Computed values

tetragonal NdThOs₃Si₃ (#129), along: 0 0 1; DFT (PBEsol); ideal tensile strength: 4.9 GPa; tensile strain at the peak stress: 10 %